Simulation summary

compound; space group; system; theory; mean Fermi velocity [×10⁵ m/s]
Mo₂SbS₂; P2₁/m, #11; structure optimized with r2SCAN, axes chosen so that c > a > b; LAK; 4.13